DFT-PBEsol run on monoclinic ordered Zn0.5Cd0.5SiO3 [Cm, No. 8] finished: shortest distance from Zn to its first shell of neighbours = 1.934 Å, longest distance from Zn to its first shell of neighbours = 1.976 Å
hybrid DFT (HSE06) run on monoclinic SnHfSe2Te2 [P2/m, No. 10] finished: calculated band gap = 0.00 eV
DFT (r2SCAN) run on tetragonal Ga4Pt4YLa [P4mm, No. 99] finished: volume = 18.9 Å³/atom
PET-OMAD-S (machine-learned potential) run on tetragonal Sn2InCuP4 [I-4, No. 82], +1.2% shear deformation between [100] and [001] finished: energy relative to the unstrained cell = 0.459 meV/atom, shear stress = 0.521 GPa
DFT-PBE run on MoReSe4 [P-6m2] (remark: doubtful: it includes the strain energy of another functional's geometry) finished: energy of formation = -0.33 eV/atom
DFT (r2SCAN) run on orthorhombic ordered Cd0.5Zn0.5Fe2O4 [Pmmn, No. 59] finished: largest spin moment on one atom = 4.100 μB
DFT-PBE run on rhombohedral ordered Mg0.5Cd0.5Ga0.5Al1.5O4 [R3m, No. 160] finished: mean electron mass = 0.31 m_e
PET-OMat-S (machine-learned potential) run on tetragonal Ni4FeMn3 [P4/mmm, No. 123], -1% biaxial strain parallel to (001) finished: energy relative to the unstrained cell = 0.550 meV/atom, mean in-plane stress, positive in tension = -0.761 GPa